Simulation summary

Calculations on alpha-alumina (R-3c, no. 167) (at 10 GPa) with r2SCAN meta-GGA yield a theoretical bandgap of 7.55 eV. In experiments on Al2O3 (sapphire, R-3c) at ambient pressure, the band gap is 9.0 eV. Calculations on orthorhombic ordered Ga₀.₇₅Al₀.₂₅As (Amm2, no. 38) (at 2 GPa) with GW (G0W0@PBE) yield a theoretical bandgap of 1.35 eV. Experimentally, Ga0.75Al0.25As (alloy, F-43m) has a band gap of 1.81 eV (film, 300 K, direct, reflectivity).